Simulation summary

LDA+U predicts that SrMn2H6 (space group No. 191) has a DOS within ~0.2 eV of E_F of 0.155 states/eV per atom, a spin polarization ratio near the Fermi energy of -65.34 % and a maximum local spin moment of 3.803 μ_B. DFT-r2SCAN gives ordered In0.25Al0.75P0.75As0.25 (space group No. 156) a crystallographic density D_x of 3.375 g/cm³, a nearest-neighbor distance averaged over all atoms of 2.407 Å, an a-axis length of 3.973 Å, a cell length c of 13.09 Å and a mean bond length between the Al site and its 4 nearest neighbours of 2.418 Å. PET-OMAD-S (machine-learned potential) predicts that ordered LaRuSi0.25Ge0.75 (space group No. 107) has a bulk modulus B of 80 GPa. DFT (LDA) gives AgIn3P2Te2 (space group No. 115) (remark: without LO-TO splitting) a top zone-centre optical mode of 305 1/cm. DFT-PBEsol gives CrMo2Pt6Zn3 (space group Cmmm) (remark: not the ground state; without LO-TO splitting) a top zone-centre optical mode of 246 1/cm. AM05 predicts that RbNa2P (space group No. 59) has a bulk modulus B of 16 GPa. DFT-r2SCAN predicts that ordered CdGe0.5Si0.5N2 (space group No. 82) has a crystallographic density D_x of 6.396 g/cm³, a nearest-neighbor distance averaged over all atoms of 1.894 Å, an a-axis length of 4.861 Å, a cell length c of 8.387 Å and a mean bond length between the Cd site and its 4 nearest neighbours of 2.271 Å. RPA@r2SCAN gives NaNbS3 (space group No. 38) (remark: doubtful: it includes the strain energy of another functional's geometry) an enthalpy of formation of -1.0 eV atom⁻¹. MACE-MPA-0 (machine-learned potential) predicts that LiTiPtAl (space group F-43m) has a G_Hill of 82.33 GPa, a VRH Young's modulus of 208.5 GPa, an elastic stiffness constant C11 of 210.8 GPa, an elastic stiffness constant C12 of 117.7 GPa, an elastic stiffness constant C44 of 120.6 GPa and a ν_VRH of 0.266. DFT-PBEsol gives Y2Co2SiGe (space group Imma) a DOS within ~0.4 eV of E_F of 0.889 states/eV per atom, a G_Hill of 59.14 GPa, a VRH Young's modulus of 149.1 GPa, a frequency of the highest optical mode at Γ in the computed cell of 358.4 1/cm, an energy relative to the composition-weighted average of YCoSi and YCoGe in their P4/nmm forms of 1.106 meV per atom and a ν_VRH of 0.260. WC predicts that PtPd2Li (space group P4/mmm) has an enthalpy of formation of -0.3 eV atom⁻¹. r2SCAN+D3(BJ) gives Ti6Al3CN2 (space group No. 12) (at the lattice parameters of Hf6Al3CN2) a DOS within ~0.4 eV of E_F of 0.644 states/eV per atom. DFT-r2SCAN predicts that Al2C (space group No. 194) (remark: without LO-TO splitting) has a top zone-centre optical mode of 679 1/cm. AM05 gives FeSi-type PtAl a DOS within ~0.2 eV of E_F of 0.201 states/eV per atom. DFT-PBEsol predicts that Cs2BaCa2Se4 (space group No. 12) has a G_Hill of 8.55 GPa, a VRH Young's modulus of 21.88 GPa, a frequency of the highest optical mode at Γ in the computed cell of 258.0 1/cm, a ν_VRH of 0.279, a polycrystalline longitudinal sound velocity of 2.670 km s⁻¹ and a shear sound speed (polycrystalline) of 1.478 km s⁻¹. DFT-PBEsol gives TaNS (space group No. 12) (remark: doubtful: it relaxed to a cell whose proportions differ from the given one's by over 8%; without LO-TO splitting) a top zone-centre optical mode of 845 1/cm.